Calculated properties

When RhPt3 [No. 221] is calculated with DFT-PBEsol, the speed of sound (longitudinal, polycrystalline) is 4.646 km/s, the polycrystalline shear wave velocity is 2.236 km/s and the elastic Debye temperature θD is 305.9 K. When zinc-blende AlAs [F-43m] is calculated with DFT (LDA), the speed of sound (longitudinal, polycrystalline) is 5.878 km/s, the polycrystalline shear wave velocity is 3.302 km/s and the elastic Debye temperature θD is 388.2 K. Experimentally, it has a longitudinal speed of sound of 5.7 km/s (approximate, derived from GaAs/AlAs superlattice line frequencies with elastic model, along growth axis, Raman folded acoustic phonons) and a Debye temperature of 417 K (sphalerite).